DFT results

formula	case	functional	remark	γ$_{DW}$ (shear, Frenkel-Kontorova) [eV/nm]	FK-model line energy of a tensile stacking boundary [eV/nm]	domain wall (DW) width (tensile type, Frenkel-Kontorova estimate) [nm]
parallel BN bilayer along the Ab Bc → Ab Ca sliding path	compressive normal stress of 8 GPa across the layers, letters run bottom to top, capital letters denote anions	optB86b-vdW	not checked against measurements; sensitive to the choice of valence shells	1.265	2.026	6.16